First-principles data

According to r2SCAN+rVV10, an F atom (no bond to the surface; accepting an H bond from O) of reacted NF3 (split into FNO (with O from the slab, with no bond to the surface) and 2 × F (on Hf)) on hydroxylated monoclinic HfO2(-111), with 2.3 terminal OH, 2.3 bridging OH and 2.3 H2O per nm² (coverage 0.76 per nm²) (remark: other products may be lower) has a H-to-acceptor distance in the hydrogen bond received from oxygen of 1.64 Å and a height above the topmost non-hydrogen atom of the adsorbate-free surface of 1.5 Å.